r²SCAN predicts that a Si dangling bond (backed by three O) with B in place of the Si near the interface of SiO2 on Si0.5Ge0.5(001) strained to Si (3.2 Å into the amorphous SiO2 from interface 2) (remark: one site in one model; shallow levels aren't counted) has a stable charge state for EF from EV to EC in Si0.5Ge0.5 of 0.00 e.